DFT results

* AlAsS4 in I-4: HSE06 calculated bandgap 2.90 eV